r2SCAN meta-GGA predicts that the Ru-Cl pair (Ru on Mo's site and Cl on Mo's site) in Mo [Im-3m] (108-site supercell) has a d(Ru–Cl) in the lowest-energy structure found of 3.06 Å.